Simulation summary

formula & symmetry & system & method & result \\
\hline
BaPbBiTaO6 & Cm & - & DFT-r2SCAN & lowest optical phonon frequency at Γ (imaginary shown as negative) 49.95 cm-1 \\
Zn$_{4}$S$_{2}$SeTe & I$\bar{4}$ & - & Stillinger-Weber (force field) & lowest optical phonon frequency at Γ (imaginary shown as negative) 114.3 cm-1 \\
K2WO2F4 & C2/m & - & DFT-r2SCAN & lowest optical phonon frequency at Γ (imaginary shown as negative) 38.29 cm-1; average high-frequency dielectric constant 2.512; direction-averaged n(0) 1.585 \\
TiAl3-type VPd$_{3}$ & - & +4.5% shear strain between [100] and [001] & DFT-PBEsol & lowest optical phonon frequency at Γ (imaginary shown as negative) 139.8 cm-1 \\
GaAl3AsSb3 & Amm2 & at 2 GPa & DFT-HSE06 & lowest optical phonon frequency at Γ (imaginary shown as negative) 48.86 cm-1 \\
pyrochlore La2Hf2O7 & Fd-3m & - & DFT-r2SCAN & lowest optical phonon frequency at Γ (imaginary shown as negative) 51.41 cm-1; average high-frequency dielectric constant 4.303; direction-averaged n(0) 2.074; birefringence (n$_{e}$ − n$_{o}$) 0.000 \\
ordered SnS$_{1.5}$Te$_{0.5}$ & P3m1 & - & r2SCAN+rVV10 & lowest optical phonon frequency at Γ (imaginary shown as negative) 22.91 cm-1 \\
CuAgAl$_{2}$C$_{2}$O$_{2}$Cl$_{8}$ & P1 & +0.75% uniaxial strain along [010] & r2SCAN+D3(BJ) & lowest optical phonon frequency at Γ (imaginary shown as negative) 28.31 cm-1 \\
SnPbGe$_{4}$S$_{2}$Te$_{4}$ & Cm & +3% biaxial strain in the (001) plane & PET-OMAD-S (machine-learned potential) & lowest optical phonon frequency at Γ (imaginary shown as negative) 42.03 cm-1 \\
HfSnO$_{4}$ & C2/m & - & DFT-r2SCAN & lowest optical phonon frequency at Γ (imaginary shown as negative) 72.40 cm-1 \\
Mo$_{2}$PtNi & Pmm2 & - & SevenNet-0 (machine-learned potential) & lowest optical phonon frequency at Γ (imaginary shown as negative) 70.30 cm-1 \\
Cd$_{2}$ZnSeTe$_{2}$ & Cm & - & Stillinger-Weber (force field) & lowest optical phonon frequency at Γ (imaginary shown as negative) 69.30 cm-1 \\